DFT results

When Ba₂MnTeO₆ [Fm-3m] (-0.75% biaxial strain in the (001) plane) is calculated with DFT-PBEsol (remark: not the ground state), the lowest optical phonon at the zone centre (negative if imaginary) is 96.72 cm⁻¹.
When Zn₅S₃Te₂ [C2] (-1.5% uniaxial strain along [010]) is calculated with PET-OMat-S (machine-learned potential), the lowest optical phonon at the zone centre (negative if imaginary) is 70.40 cm⁻¹.
We ran DFT-HSE06 on Sn₆SSeTe₄ [P3m1] and found that its calculated smallest direct gap is 0.396 eV.
When La₆Ge₂Se₃S [C2] is calculated with DFT-HSE06, the formation energy is -1.90 eV per atom.